First-principles data

Task: estimate the r²SCAN+rVV10 result for Al(111) with adsorbed SiH2I2 and no other surface species or termination layer (molecular adsorption, coverage 0.91 nm⁻²).
Answer: change in work function on adsorption (ΔΦ) 0.42 eV

Task: estimate the optB86b-vdW on r²SCAN geometries result for Re_Al in scandium trialuminide in Pm-3m, No. 221 (Δμi ≤ 0 and vacancy E_f ≥ 0 as the only bounds on the rich limits, no limits from other compounds) (remark: not checked against measurements).
Answer: dissolution energy of Re from bulk Re (Al-rich) 0.61 eV and dissolution energy of Re from bulk Re (Sc-rich) -0.03 eV

Q: What does HSE06 give for the (C_N–B_N) defect complex in h-boron nitride in P6_3/mmc, No. 194 (at the measured lattice, charge 0, spin 1/2, about C1 symmetry, nucleus: B with 2 N at 1.44 to 1.48 Å and 1 B at 1.76 Å, 1.76 Å from the atom with the most spin)?
A: The nuclear quadrupole coupling constant of ¹¹B is 3.34 MHz, the asymmetry parameter of the electric-field-gradient (EFG) tensor is 0.30, the integrated spin magnetization in the atom's Voronoi volume is 0.115 electrons, the s-orbital spin population in the atom's PAW sphere is 0.009 electrons and the spin-up minus spin-down p occupation in the atom's PAW sphere is 0.043 electrons.

Q: What does HSE06 give for Rh on Sr's site in cubic SrTiO3 in Pm-3m (remark: a further charge may be stable)?
A: The lower limit of the stable charge states is -1 e.

Q: What does RPBE ΔSCF on r²SCAN+rVV10 geometries give for a surface Co atom (bonded to H and 9 Co; level with the adsorbate-free surface's top heavy atom; one of 2 alike) beside the adsorbed product of the step NMe2* → MeN=CH2* + H* (earlier: NMe2 is adsorbed alone) on bare Co(0001) surface (surface coverage 1.19 nm⁻²) (remark: its lab check passed, but had no case like this; its calibration, in a metal, may not carry over; the product may have lower forms; about the mean of a spin-split line)?
A: The EB(Co 2p3/2) (EF = 0, calibrated to one experimental line) is 778.18 eV.

Q: What does LDA give for Zn-substituted polar orthorhombic Hf0.5Zr0.5O2 with Zn on 3.12% of cation sites and 1.56% of the O sites vacant to compensate it (coherent with the (111) plane of the polar phase at 0% biaxial strain, in its own most stable orientation, one SQS supercell (Zr16Hf15ZnO63)) (remark: not checked against measurements)?
A: The shortest pseudocubic lattice parameter is 5.000 angstrom, the intermediate pseudocubic lattice constant is 5.024 angstrom and the longest pseudocubic lattice constant is 5.195 angstrom.

Q: What does LDA give for Ga-doped tetragonal (P42/nmc) ZrO2 with Ga on 6.25% of cation sites and compensating vacancies on 1.56% of O sites (coherent with the (111) plane of the polar phase at -2% biaxial strain, in its own most stable orientation, one SQS supercell (Zr30Ga2O63)) (remark: the same calculation in r2SCAN+rVV10 missed its lab check)?
A: The energy relative to the antipolar Pbca film is -44.0 meV per formula unit.

Task: estimate the r2SCAN result for AlN (P63mc) with Tl on 2.78% of the Al sites (1.3×10²¹ cm⁻³) (periodic array of neutral dopants, at the undoped r2SCAN lattice, no spin-orbit coupling) (remark: the same calculation in HSE06 missed its lab check).
Answer: calculated change in the gap between the host-like VBM and CBM on doping -0.813 eV